Computed values

When K<sub>2</sub>NaGaI<sub>4</sub> in P2/m is calculated with HSE03, the volume is 40.5 Å^3/atom.